DFT results

Formula	Theory	Remark	Upper bound on log10(k∞/s⁻¹) at 200 °C	Upper bound on log10(k∞/s⁻¹) at 300 °C	Upper bound on log10(k∞/s⁻¹) at 400 °C
gas-phase reaction PMe2Cl → PMe2 + Cl	a collision-limit estimate on ωB97M(2)//PBE0-D3(BJ)	not checked against measurements	-22.4	-15.6	-10.8